Computed values

r2SCAN run on CdZn3Te4 [#115], ε_biax = -0.8% in the (001) plane finished: theoretical smallest direct gap = 1.544 eV
DD-r2SCANH run on KMg4Sb3 [#166], ε_biax = +2% in the (0001) plane finished: theoretical smallest direct gap = 1.558 eV
HSE06 run on GeSiO4 [#65], pressurized to 6 GPa finished: theoretical smallest direct gap = 5.567 eV
RS-DDH run on BaSrCa2As2O [#107] finished: theoretical smallest direct gap = 1.556 eV